tetragonal NdPt2AlSi (P4/nmm, no. 129) was studied in r²SCAN, where its bulk modulus equals 148 GPa.

Within G0W0 with spin-orbit coupling, AgZnGaTe3 (C2221) is found to have a calculated band gap of 1.35 eV.

Within r²SCAN, the tetragonal Zr4PdSi(001) surface (P4/mcc, no. 124) is found to have a surface energy of 1.85 J/m2.

Within r2SCAN+rVV10, the rhombohedral Ce2FeRu3(12-32) surface (R-3m, no. 166) is found to have a work function of 3.34 eV.